compound & system & method & remark & In 3d5/2 core-level shift with respect to the substrate line [eV] & ΔBE_initial(In 3d5/2) vs. substrate peak [eV] & In 3d5/2 XPS shift due to final-state effects, measured from the substrate's own peak [eV] \\
\hline
bare InAs(110) & surface In atom (bonded to 3 As, and to N of the adsorbate; level with the adsorbate-free surface's top heavy atom) beside the adsorbed product of the step SiH3(NiPr2) → SiH3* + NiPr2*, coverage 0.64 per nm² & r²SCAN ΔSCF on r²SCAN+rVV10 geometries & its lab check passed, but had no case like this; the product may have lower forms & -0.25 & -0.51 & 0.26 \\